Calculated properties

| Crystal | Symmetry | Method | Remark | Energy of mixing ΔE_mix (reference states: SnSb and YSb, both in space group Fm-3m) [meV per atom] |
|---|---|---|---|---|
| YSn3Sb4 | #221 | r2SCAN | doubtful: the cell and its end members may not have kept one structure | 93.22 |